Q: What does HSE give for a Pb-for-As substitution in a sheet of AsP3 (1 in 12) (remark: doubtful)?
A: The EA is 5.16 eV.

Q: What does r²SCAN give for a (311)-oriented surface of thorium disulfide (ThS2) (#225) (11.9 Å film)?
A: The EA is 3.11 eV.

Task: estimate the GGA-PBEsol result for AsRhTe (001) (#198) (12.3 Å film).
Answer: EA 4.70 eV

Task: estimate the r²SCAN result for the (100) surface of NaZnAsO4 (I-4) (10.2 Å film).
Answer: EA 3.99 eV

Task: estimate the HSE result for CdSe2TeZn2 (11-20) (#156) (4.2 Å film).
Answer: EA 3.14 eV

Task: estimate the HISS result for α-magnesium sesquicarbide (001) (7.4 Å film).
Answer: EA 2.22 eV

Task: estimate the HSE result for a neutral vacancy on the Zr sublattice in a sheet of BrClZr (36-atom cell) (remark: doubtful: the run may have ended in a false, metastable or unconverged electronic or spin state).
Answer: EA 4.44 eV

Q: What does rVV10 give for a nanosheet of bismuth telluride (Bi2Te3) (#160) (2 layers) (remark: doubtful)?
A: The EA is 4.79 eV.
Experimentally, Bi2Te3 (R-3m) has an electron affinity of 5.2 eV.

Q: What does r²SCAN give for a film with its surfaces parallel to the (100) planes of AuCuRb2Te2 (about 8 Å thick (on the ordered crystal's own axes), with Cs for the outermost Rb)?
A: The EA is 1.41 eV.

Q: What does HSE give for Ag2Cu3F8 (110) (#12) (15.3 Å film) (remark: doubtful: the cells may differ in a second way, such as a distortion that only some of them made, so their differences needn't come from the stated change)?
A: The EA is 4.46 eV.

Task: estimate the WC result for L-FMg2N (001) (5.0 Å film).
Answer: EA 2.35 eV

Q: What does HISS give for a film with its surfaces parallel to the (010) planes of calcium zirconate (CaZrO3) (about 10 Å thick (on the ordered crystal's own axes), with Mg for the outermost Ca)?
A: The EA is 1.86 eV.